Calculated properties

tetragonal AlGaAs2 (space group No. 115) by PET-OMAD-S (machine-learned potential) -> E_form -0.37 eV atom⁻¹
monoclinic Ba2SrSi6 (space group No. 12) by PBEsol -> E_form -0.43 eV atom⁻¹
NiSnSb2 (space group R3m) by PBE -> calculated VBM–CBM gap 0.00 eV
rhombohedral PbSnBr6 (space group No. 146), sheet, thickness of 2 layers by r2SCAN (remark: doubtful) -> valence band maximum below the vacuum level 7.32 eV